Computed values

The reaction Si-CH3 + H2S → Si-SH + CH4 of one molecule with one Si-CH3 bond in p-OSG (SiCOH) with 2 CH3 per 3 Si (cell composition Si27C18O45H54) (at one 1.84 Å bond picked for a low product, with the attacked Si bonded to 3 O and 1 C, and the leaving C to 3 H and 1 Si at angles of 109°, 111° and 113° to the bond, with the molecule beside it, before it reacts) was studied in r2SCAN+rVV10 (remark: the glass is a bond-switching model), where its net Bader charge of the silicon atom under attack equals 3.15 e, its q_Bader(leaving C) equals -0.72 e, its atoms-in-molecules (AIM) net charge of the molecule's sulfur equals 0.01 e and its q_Bader(transferred H) equals -0.01 e.